HSE06 + spin-orbit coupling run on zinc-blende BeSe (space group F4̄3m, #216), holes finished: S (600 K, doping 1e+18 cm⁻³) = 586 μV/K, S (600 K, doping 1e+19 cm⁻³) = 389 μV/K, S (600 K, doping 1e+20 cm⁻³) = 204 μV/K, S (600 K, doping 1e+21 cm⁻³) = 79 μV/K
r²SCAN + spin-orbit coupling run on Sr₂Sc₂O₅ (space group P4/mmm, #123), holes finished: S (600 K, doping 1e+18 cm⁻³) = 657 μV/K, S (600 K, doping 1e+19 cm⁻³) = 459 μV/K, S (600 K, doping 1e+20 cm⁻³) = 263 μV/K, S (600 K, doping 1e+21 cm⁻³) = 104 μV/K
r²SCAN + spin-orbit coupling run on In₆TeO₁₂ (space group R3̄, #148), holes (remark: The holes are so heavy that they may hop rather than move in bands, which the calculation assumes) finished: S (600 K, doping 1e+18 cm⁻³) = 879 μV/K, S (600 K, doping 1e+19 cm⁻³) = 681 μV/K, S (600 K, doping 1e+20 cm⁻³) = 483 μV/K, S (600 K, doping 1e+21 cm⁻³) = 286 μV/K
HSE06 + spin-orbit coupling run on rhombohedral double perovskite Ba₂BiSbO₆, electrons finished: S (600 K, doping 1e+18 cm⁻³) = -578 μV/K, S (600 K, doping 1e+19 cm⁻³) = -382 μV/K, S (600 K, doping 1e+20 cm⁻³) = -200 μV/K, S (600 K, doping 1e+21 cm⁻³) = -76 μV/K